At the DFT-r2SCAN level, CsCuF6Mn (space group C2/c, no. 15) shows a calculated gap between filled and empty bands at the mesh's k-points, which can be wider than the band gap (0 if under 0.1 eV) of 1.04 eV.
At the DFT-PBE level, B3Cr2NbRu3 (space group Pmma, no. 51) shows a calculated gap between filled and empty bands at the mesh's k-points, which can be wider than the band gap (0 if under 0.1 eV) of 0.00 eV.
According to PBE+U, Co3Na7O12V2 (space group C2, no. 5) has a calculated gap between filled and empty bands at the mesh's k-points, which can be wider than the band gap (0 if under 0.1 eV) of 0.00 eV.
According to DFT-PBE, Co4HoSb12 (space group Im-3, no. 204) (remark: 4f levels left out) has a calculated gap between filled and empty bands at the mesh's k-points, which can be wider than the band gap (0 if under 0.1 eV) of 0.00 eV.
At the PBE+U level, FeNa2O3Rb (space group Pnma, no. 62) shows a calculated gap between filled and empty bands at the mesh's k-points, which can be wider than the band gap (0 if under 0.1 eV) of 2.71 eV.
At the DFT-r2SCAN level, F6NiY (space group P4_2/mcm, no. 132) shows a calculated gap between filled and empty bands at the mesh's k-points, which can be wider than the band gap (0 if under 0.1 eV) of 0.57 eV.
According to PBE+U, CoNbO4 (space group C2/m, no. 12) has a calculated gap between filled and empty bands at the mesh's k-points, which can be wider than the band gap (0 if under 0.1 eV) of 1.58 eV.
At the PBE+U level, F12NaRb2V3 (space group R-3m, no. 166) shows a calculated gap between filled and empty bands at the mesh's k-points, which can be wider than the band gap (0 if under 0.1 eV) of 2.06 eV.
At the DFT-r2SCAN level, AgCr3Cs2F12 (space group R-3m, no. 166) shows a calculated gap between filled and empty bands at the mesh's k-points, which can be wider than the band gap (0 if under 0.1 eV) of 1.57 eV.
According to PBE+U, LaMn3O7Sr2 (space group Pmmm, no. 47) has a calculated gap between filled and empty bands at the mesh's k-points, which can be wider than the band gap (0 if under 0.1 eV) of 0.00 eV.
At the PBE+U level, F7Na3Ni2 (space group I4/mmm, no. 139) shows a calculated gap between filled and empty bands at the mesh's k-points, which can be wider than the band gap (0 if under 0.1 eV) of 5.08 eV.
At the PBE+U level, Li4Co3WO8 (space group R-3m) shows a calculated gap between filled and empty bands at the mesh's k-points, which can be wider than the band gap (0 if under 0.1 eV) of 2.04 eV.